LDA on r²SCAN+rVV10 geometries run on a free-standing (100) film of 6 cation layers cut from polar orthorhombic (Pca21) Hf0.5Zr0.5O2, polar axis c, Hf and Zr in alternate planes, 1×2 cell, bare, doped with 1 Ta for Hf and 1 N for O per 51 Å² cell, dopants in the middle layers (remark: not checked against measurements; the doped film is only metastable) finished: Ta substitution energy, monoclinic TaON in, monoclinic HfO2 out = 0.620 eV per Ta